Simulation summary

PBEsol on r2SCAN+rVV10 geometries gives an antipolar o-Hf0.5Zr0.5O2 (211) film (Pbca, freestanding, 5 cation layers thick) (indices in the a, b, c = 10.0, 5.2, 5.1 Å setting, Hf/Zr alternating plane by plane, after adsorption of 4 H2O per side per 90 Å² cell) (remark: not checked against measurements; sensitive to the arrangement of H) a magnitude of the vacuum-level step across the film of 0.40 eV.
HISS + transition-state theory with r2SCAN prefactors gives F on O's site in amorphous In-Ga-Zn oxide (In:Ga:Zn = 2:1:2) (mean over sites) (remark: a learned potential made the glass; not checked against measurements; a lower hop is often missed; one hop doesn't show how mobile it is) a lg of the lowest-barrier F migration-hop rate in s⁻¹, charge +1, at 100 °C of -8.2, a lg of the lowest-barrier F migration-hop rate in s⁻¹, charge +1, at 250 °C of -2.1 and a lg of the lowest-barrier F migration-hop rate in s⁻¹, charge +1, at 400 °C of 1.3.
ωB97M-V//ωB97X-D3(BJ) gives the gas-phase abstraction reaction of Cl atoms with Sn(CH3)4 to give Sn(CH2)(CH3)3 and HCl (remark: this method missed its lab check on activation energies; the saddle lies below the separated products) an activation enthalpy at 298 K relative to the separated reactants on the doublet surface of -15.2 kJ mol⁻¹.
ωB97M-V/C-PCM//B3LYP-D4 with no outer waters and a literature proton hydration energy predicts that the loss of H⁺ and H2O from [Pd(C2HO4)(H2O)3]⁺ to give [Pd(C2O4)(H2O)2] in water (ligand, in any protonation state: oxalate) (remark: the same calculation in ωB97M-V/SMD missed its lab check) has an acidity constant pK_a at 25 °C of -10.7.
LAK on r2SCAN geometries gives a Zn atom (bonded to 4 O; 3.06 Å from the defect) at an O vacancy with one H 3.6 Å away (charge -1; as H on metal; the missing O was bonded to 3 In; the metals nearest to the vacant site are Ga at 1.7 Å, In at 1.7 Å, In at 2.3 Å, In at 3.1 Å and In at 3.1 Å) in amorphous In-Ga-Zn oxide (In:Ga:Zn = 3:1:1) (remark: such values missed their lab check; a learned potential made the glass; it may ionize in a larger cell; metals trap two of the electrons, and in HSE06 such forms are almost never as stable as charge +1) a ⁶⁷Zn quadrupole coupling C_Q (eQV_zz/h) of 17.5 MHz.
HSE06-D3(BJ)//r2SCAN+rVV10 predicts that the etch step (*Ge)2(*GeH)Ge(OH) + HBr(g) → (*Ge)2GeBr(OH) + *GeH2 (HBr breaking the Ge-Ge dimer bond) on dimerized Ge(100)-(2×1) with one OH at the same end of every dimer in the row and one H at the opposite end (the Ge whose 2.51 Å bond is severed, initially bonded to O (1.80 Å) and Ge (2.44, 2.45, 2.51 Å), simulation cell of 1.28 nm²) (remark: not checked against measurements; a proton is already shared or passed in the adsorbed state) has an E_ads of the reactant (negative if bound) of -0.99 eV.
r2SCAN+rVV10//rev-vdW-DF2 gives the reaction Mo(C6H6)2* → Mo(C6H6)* + C6H6* on Si-terminated tetragonal MoSi2(112) precovered with 3.6 N(CH3)2 per nm² (slab area 1.65 × 10⁻¹⁴ cm² per cell) (remark: the same calculation in rev-vdW-DF2 missed its lab check on clean surfaces' barriers; the barrier may be too high, as the path starts above the reactants' lowest state; the clean surface's value is doubtful; only an estimate, as no saddle converged; it binds differently on the clean surface) a transition-state energy relative to that on the clean surface, both referenced to the gas phase of 0.23 eV.
ωB97M-V/SMD//B3LYP-D4 gives the aqueous cleavage of the Ti-N bond of Ti(NH2)3-NHTi(NH2)3 (a cluster model of a nitrogen-rich nitride of Ti) by acid hydrolysis with H3O⁺ (3 further explicit waters, etchant at 1 mol/L, hydrolysis) (remark: this method missed its lab check; includes the metal's uptake of water; the metal may hold too few waters; forms with a further bridge, which can be much lower, were left out) an electronic complexation energy (reactant complex minus separated reactants) of -630.1 kJ mol⁻¹, a TS electronic energy relative to free reactants (Ti-N bond breaking) of -579.6 kJ mol⁻¹ and an electronic energy of the post-reactive complex measured from the reactants at infinite separation of -622.8 kJ mol⁻¹.
DFT-PBEsol predicts that B diffusion along the Σ17 (530)[001] symmetric tilt grain boundary in bcc W (remark: the same calculation in r2SCAN missed its lab check) has an Em of interstitial B along [001] of 2.77 eV and an Em of interstitial B along [3-50] of 2.98 eV.
r2SCAN ΔSCF on r2SCAN+rVV10 geometries predicts that an F atom (bonded to Ta; F-Ta 1.90 Å; one of 4 alike) of intact adsorbed TaF5 on Si(100)-(2×1), with one OH and one H on each dimer, and every OH on the same side of the row (coverage 0.85 per nm²) (remark: not checked against measurements; the surface is metastable, as it has a lower form) has a F 1s core-level shift vs. the mean of the 5 F atoms bonded to Ta in gas-phase TaF5 of -3.24 eV, a F 1s CLS, initial-state component, relative to F bonded to Ta in TaF5(g), 5-atom mean of -1.43 eV and a screening contribution to the F 1s CLS with respect to F bonded to Ta in TaF5(g), averaged over 5 such reference atoms of -1.81 eV.
r2SCAN+rVV10 with HSE06 band edges predicts that Be at the Pb position (Be_Pb) in rock-salt PbSe [Fm-3m, #225] (remark: this method missed its lab check) has an only stable charge state of 0.00 e.
rev-vdW-DF2 gives CH3CHOH adsorbed on Ru(0001) precovered with 3.1 Me-amd per nm² (1.59 nm² cell, Me-amd: N,N'-dimethylacetamidinate) a Bader net charge Q_ads of -0.34 e, a work function change upon adsorption, ΔΦ of 0.06 eV and a maximum harmonic vibrational wavenumber of the adsorbate of 3137 1/cm.
binary-encounter-Bethe (BEB) theory on Hartree-Fock orbitals with an ωB97M-V threshold predicts that gaseous MnCp(CO)(NH3) (name: ammine(carbonyl)(cyclopentadienyl)manganese) (remark: not checked against measurements; a ground state's spin is unsure) has a kiz (Maxwellian, Te = 2 eV) of 1.3e-15 m³/s, a kiz (Maxwellian, Te = 3 eV) of 6.7e-15 m³/s, a kiz (Maxwellian, Te = 5 eV) of 3.2e-14 m³/s and a kiz (Maxwellian, Te = 10 eV) of 1.4e-13 m³/s.
DD-PBE0 on r2SCAN geometries predicts that Ag_i in amorphous LaAlO3 (charge state q = 0, lowest-energy site per supercell, averaged over supercells) (remark: not checked against measurements; a learned potential made the glass) has an E_sol (ref. free Ag atom) of 0.32 eV.
r2SCAN+rVV10 predicts that polar orthorhombic (Pca21) HfO2 with La on 6.25% of the cation sites and compensating vacancies on 1.56% of the O sites ((001) film at 0% biaxial strain, one quasi-random Hf30La2O63 cell, lowest unconstrained path found for polarization reversal in 32 formula units) has a transition-state cell volume normalised by the number of cation sites of 34.17 Å³ and a calculated band gap (at the transition state) of 3.72 eV.
r2SCAN+rVV10 gives H/β-Si3N4(10-10) (9.1 adatoms per nm² on the initially bare surface) (periodic surface cell, 1.32 nm² in area) (remark: a rebuilt layer, which a real surface needn't reach) a mean atoms-in-molecules (AIM) charge by Bader partitioning for added H with Si coordination number 1 of -0.72 e and a d_H-Si (avg.), added H bound to 1 Si of 1.484 Å.